Calculated properties

[HSE06 on r2SCAN geometries] a-InGaZnO4 (cooling rate 3 K/ps), O atom (bonded to 2 In and 2 Zn at 1.88 to 2.43 Å), pristine structure from quench run 6 (remark: such values missed their lab check; a learned potential made the glass): C_Q(¹⁷O) = 4.38 MHz
[rev-vdW-DF2] methanol adsorbed on clean Ni(100), molecular adsorbate, areal density 1.04 nm⁻² (remark: the same calculation in r2SCAN+rVV10 missed its lab check): adsorbate binding energy Eb (more negative = stronger binding) = -0.63 eV
[PBEsol on rescaled r2SCAN geometries] CW (P-6m2, no. 187), one F atom captured by the W monovacancy, F adjacent to 2 W and 6 C (remark: not checked against measurements): Eb of interstitial F to the vacancy (no ZPE, Eb > 0 for attraction) = 3.72 eV, trapping energy of interstitial fluorine at the vacancy (positive if trapping is favourable, including r2SCAN zero-point energy) = 3.76 eV
[r2SCAN] HfO2 (Pca21), C on O's site next to C on O's site, charge +2, at a 4-fold site of O, C1 symmetry, local vibrational mode: the only one, mainly a stretch of C-C (remark: its lab check passed, but had no case like this): harmonic wavenumber = 1857 cm^-1, harmonic frequency with both ¹²C atoms of the defect replaced by ¹³C = 1784 cm^-1
[r2SCAN] RuSi (Pm-3m, no. 221), In impurity, rich limits from the elemental reference phases or the onset of spontaneous vacancy formation, neglecting secondary compound phases (remark: this method missed its lab check): equilibrium activation energy Q for diffusion via Si vacancies in the Ru-rich limit, measured from its lowest-energy site = 2.39 eV, Q (V_Si mechanism, equilibrium, Si-rich, from the most stable site) = 2.66 eV
[r2SCAN] non-crystalline In–Ga–Zn oxide with [In]:[Ga]:[Zn] = 2:1:1, In atom (bonded to 6 O; 3.28 Å from the defect) at an O vacancy holding one H (charge -1; as H on metal; the missing O was bonded to 1 In, 1 Ga and 1 Zn; nearest metals Ga at 1.5 Å, In at 1.9 Å, Zn at 2.4 Å, Ga at 3.4 Å and Ga at 3.6 Å) (remark: not checked against measurements; a learned potential made the glass; it may ionize in a larger cell; metals trap two of the electrons, and in HSE06 such forms are almost never as stable as charge +1; without the cell's charged background, about 0.2 eV higher per unit of positive charge; with the core hole its sign may differ): ΔEB(In 1s, initial state) with respect to the pristine-film In average = 0.48 eV, initial-state chemical shift of the In 1s XPS binding energy from the same atom's defect-free value = 0.02 eV
[HSE06] zinc-blende GaSb (F-43m), Ag on Ga's site, with the pure elements as reservoirs (remark: an unsure finite-size correction; not checked against measurements): ΔHf (EF = E_VBM + Eg/2) = 1.48 eV, thermodynamically stable charge state at EF = E_VBM + Eg/2 = -2 e, defect formation energy at the valence band maximum (q = 0) = 1.74 eV, defect formation energy at the valence band maximum (q = -1) = 1.94 eV, defect formation energy at the valence band maximum (q = -2) = 2.36 eV
[r2SCAN] non-crystalline In–Ga–Zn oxide with [In]:[Ga]:[Zn] = 4:1:1, O atom (bonded to 3 In and 1 Zn; to 4 In and 1 Zn without the defect; 2.87 Å from the defect) at an O vacancy holding one H (charge -1; as H on metal; the missing O was bonded to 4 In; nearest metals In at 1.6 Å, In at 2.0 Å, In at 2.3 Å, In at 2.7 Å and In at 3.8 Å) (remark: not checked against measurements; a learned potential made the glass; it may ionize in a larger cell; metals trap two of the electrons, and in HSE06 such forms are almost never as stable as charge +1; without the cell's charged background, about 0.2 eV higher per unit of positive charge; with the core hole its sign may differ): ΔEB(O 1s, initial state) with respect to the pristine-film O average = 0.14 eV, initial-state chemical shift of the O 1s XPS binding energy from the same atom's defect-free value = -0.11 eV
[PBEsol] 2H-S2W, C_S–N_S complex, 2H polytype, lattice parameters from experiment, C3v defect in the -1 charge state: C-N bond distance at the defect site = 1.633 Å
[RPBE//rev-vdW-DF2] reaction MoH2Cp2(g) + 2 SiH4(g) → MoSi2(s) + 10/3 C2H2(g) + 10/3 CH4(g) (remark: this method missed its lab check, putting depositions too far uphill): ΔE_elec of reaction = 0.60 eV, ΔG_rxn (200 °C, each gas at 1 bar) = -1.84 eV, ΔG_rxn (300 °C, each gas at 1 bar) = -2.42 eV, ΔG_rxn (400 °C, each gas at 1 bar) = -2.99 eV
[rev-vdW-DF2] the reaction SiH3Cl* → SiH2Cl* + H* on Si-terminated Mo3Si(110) precovered with 5.9 I per nm², 1.35 nm² cell (remark: this method missed its lab check on clean surfaces' barriers; the layer rearranges into a higher form than its reference, and a lower one may exist; getting through the layer probably has a higher barrier): barrier height from the adsorbed reactant to the transition state = 0.71 eV, activation barrier for the back reaction starting from separately adsorbed products = 0.16 eV, transition-state energy relative to the gas-phase reactant = 0.49 eV
[HSE06 on r2SCAN geometries] non-crystalline In–Ga–Zn oxide with [In]:[Ga]:[Zn] = 2:3:1, O atom (bonded to 2 Ga and 1 Zn; to 3 Ga and 1 Zn without the defect; 2.84 Å from the defect) at interstitial H (charge -1; as a hydroxyl; nearest metals Ga at 2.3 Å, Zn at 2.5 Å, Zn at 2.8 Å, Ga at 2.9 Å and In at 2.9 Å) (remark: such values missed their lab check; a learned potential made the glass; it may ionize in a larger cell; metals trap two of the electrons, and in HSE06 such forms are almost never as stable as charge +1): C_Q(¹⁷O) = 3.90 MHz
[r2SCAN with half a core hole] amorphous In-Zn oxide (In:Zn = 1:5), O atom (neighbours Zn at 1.89 Å (which has 4 O), Zn at 1.95 Å (4 O), Zn at 1.97 Å (4 O), Zn at 2.07 Å (4 O); 3.86 Å from the defect) at an O vacancy (charge 0; the missing O was bonded to 2 In and 2 Zn; nearest metals In at 1.5 Å, Zn at 2.0 Å, In at 2.5 Å, Zn at 2.5 Å and Zn at 3.3 Å), 1 eV broadening, energy scale calibrated to ZnO's measured peak (remark: such values missed their lab check; a learned potential made the glass; includes a lasting rearrangement of the glass): E_onset (O K-edge, σ = 0.25 Mb) = 531.75 eV, center of mass of the O K-edge XAS spectrum between 528 and 548 eV = 538.86 eV, 1st peak energy in O K-XANES (of 3 peaks) = 538.1 eV, energy position of oxygen K-edge XANES peak 2 of 3 = 541.5 eV, O K-edge XANES peak position (peak 3 of 3) = 546.0 eV
[rev-vdW-DF2] bare Au(111), ordered monolayer of the sulfonic acid C4H10O3S (R-SO3H → RSO3* + ½ H2, R = butyl) (remark: this kind of calculation missed its lab check; without the herringbone reconstruction): surface density that minimises the energy per adsorbed molecule (3.43, 3.92 and 4.58 compared) = 4.58 molecules/nm²
[r2SCAN on HSE06 geometries] rutile (O2Ti), Pd_Ti, defect charge +2, total spin 1, approximate point group Cs (remark: a lower, rearranged state exists): total spin population on the O atoms = 1.92 electrons, total spin population on the Pd atoms = 0.22 electrons, total spin population on the Ti atoms = -0.14 electrons
[r2SCAN+rVV10] Sb2Te3 (R-3m, no. 166), tetradymite structure, shear strain on (0001) toward [1-100] with the other five stress components relaxed: stored elastic energy under 1.4% shear deformation = 0.3 meV atom⁻¹, stored elastic energy under 3.5% shear deformation = 1.8 meV atom⁻¹, stored elastic energy under 4.4% shear deformation = 2.6 meV atom⁻¹, stored elastic energy under 5.2% shear deformation = 3.5 meV atom⁻¹, stored elastic energy under 6.1% shear deformation = 4.3 meV atom⁻¹, stored elastic energy under 7% shear deformation = 5.2 meV atom⁻¹
[r2SCAN+rVV10] V,N-codoped monoclinic ZrO2 (P21/c) with V on 6.25% of cation sites and N on 3.12% of anion sites, zero stress, one Zr30V2O62N2 special quasirandom structure (SQS): effective coordination of N atoms = 1.0, mean N bond length = 1.617 Å
[PBEsol ΔSCF on r2SCAN+rVV10 geometries] bare monoclinic ZrO2(-111), surface Zr atom (bonded to 6 O, and to C and F of the adsorbate; 1.3 Å below the adsorbate-free surface's top heavy atom) beside intact adsorbed hexafluorobutadiene, coverage 0.75 per nm² (remark: its lab check passed, but had no case like this; at best metastable, as a reacted form is lower; less sure for a transition metal in a compound): binding energy offset of the zirconium 3d5/2 photoemission peak from the substrate's own peak = -0.29 eV
[RPBE ΔSCF on r2SCAN+rVV10 geometries] clean Co(0001), Cl atom (in Cl4W; bonded to W, and to 2 Co of the surface; Cl-W 2.40 Å, Cl-surface Co 2.53 to 2.61 Å) of reacted WCl6 (split into Cl4W (on Co) and 2 × Cl (on Co)), coverage = 1.19/nm2 (remark: not checked against measurements; other products may be lower): Cl 2p3/2 binding energy shift relative to Cl bonded to W in gas-phase WCl6 (work function of the adsorbate-free surface added) = -1.95 eV
[rev-vdW-DF2] hydroxylated α-Al2O3(0001) surface with 15.3 bridging OH groups per nm², band of the Al-O stretch of OH bonded to two Al and Hf (the higher in wavenumber of 2 such; one mode per cell) at the reacting site after the step O-H* + O-HfCl3* → (O)2HfCl2* + HCl (earlier: HfCl4 binds at O-H and loses Cl as HCl), cell covering 1.4 square nanometres (remark: not checked against measurements; the product may have lower forms; less sure, as it couples to atoms that were held): infrared intensity I⊥ (per cell, field perpendicular to the surface plane) = 11 km/mol
[r2SCAN+rVV10 with HSE06 band edges] ordered Ga0.5Al0.5Sb (P-4m2, no. 115), Pb_Ga, ordered alloy (remark: this method missed its lab check): most positive stable charge = 1 e, lowest stable charge state q = 0.00 e
[r2SCAN] polar Pca2₁ phase of HfO2 with 3.12 cat.% Be and compensating vacancies on 1.56% of O sites, epitaxially strained to the (001) plane of the polar phase at 0% biaxial strain, in its own lowest-energy orientation, single Hf31BeO63 SQS (remark: not checked against measurements): computed energy band gap (counting any defect levels) = 4.3 eV
[RPBE-D3//r2SCAN+rVV10] CHF3 adsorbed on fluorinated rutile SnO2(110), with 4.7 terminal F and 4.7 bridging F per nm², coverage 0.78 per nm², intact (remark: not checked against measurements; depends on the slab's thickness): adsorbate binding energy Eb (more negative = stronger binding) = -0.18 eV
[harmonic transition-state theory on RPBE//rev-vdW-DF2] Ru(chd)(CO)3* → Ru(cyclo[CH2CHCHCHCHCH])(CO)3* + H* on Ru(10-15) with 5.9 CO nm⁻² preadsorbed, 1.69 nm² cell, chd: 1,3-cyclohexadiene (remark: the barrier may be far too high, as the path may not begin at the reactant's lowest pose): lg(k_fwd/s⁻¹) at 200 °C = -8.4, lg(k_fwd/s⁻¹) at 300 °C = -4.6, lg(k_fwd/s⁻¹) at 400 °C = -1.9